Calculated properties

We ran DFT (r2SCAN) on Sc2PdSi [P21/m] and found that its formation energy is -0.9 eV/atom.

We ran DFT (r2SCAN) on monoclinic Zr2Se3 [C2/c, No. 15] and found that its formation energy is -1.5 eV/atom.